Simulation summary

- WSeTe in P-3m1, sheet, 2 layers: PBE+D3(BJ) cleavage energy E_cl 0.58 J/m2